crystal & space group & system & theory & remark & mean outward relaxation of the nearest neighbours around the defect [angstrom] & maximum atomic displacement in the host lattice [angstrom] \\
\hline
Ni4ZnO5 & C2/m & neutral Zn-on-Ni antisite (site 1 of 2), 30-atom cell & r2SCAN & not the ground state & 0.019 & 0.027 \\
CuPt5 & #65 & neutral missing copper atom, 36-atom cell & r2SCAN & - & -0.032 & 0.039 \\
HfTaSnS6 & P3m1 & neutral Ta vacancy, 36-atom cell & r2SCAN+D3(BJ) & - & 0.021 & 0.134 \\
Ga7Ag2Sr3 & #12 & neutral missing gallium atom (site 1 of 3), 36-atom cell & r2SCAN & - & -0.019 & 0.201 \\
Al5CuPtSr & #44 & neutral aluminum-on-platinum antisite defect, 32-atom cell & r2SCAN & - & 0.065 & 0.119 \\
cubic Al3Pu & - & neutral missing plutonium atom, 32-atom cell & PBEsol & - & -0.095 & 0.095 \\
AlGa2Pd4Ca & #166 & neutral missing gallium atom, 32-atom cell & r2SCAN & - & 0.005 & 0.090 \\
TaVMoRu & P4mm & neutral V-on-Ru antisite, 32-atom cell & r2SCAN & - & -0.005 & 0.025 \\
FeZrBa2O6 & #139 & neutral missing barium atom, 30-atom cell & r2SCAN & - & 0.039 & 0.150 \\
AlGa3P2Sb2 & #25 & neutral antimony-on-phosphorus antisite defect (next to 2 Al and 2 Ga), 32-atom cell & r2SCAN & - & 0.198 & 0.205 \\
In8AuY2 & #123 & neutral missing indium atom (site 1 of 3), 33-atom cell & r2SCAN & - & -0.037 & 0.109 \\
PtHf4Se6Te4 & #156 & neutral missing hafnium atom (site 4 of 4), 45-atom cell & r2SCAN+D3(BJ) & - & 0.415 & 0.928 \\